## dissociation of Rh(acac)2* into Rh(acac)* and acac* on the Rh(100) surface, acac: acetylacetonate
optB88-vdW//rev-vdW-DF2 results
remark: this method puts whole depositions too far uphill
reaction energy (each species adsorbed separately): -0.08 eV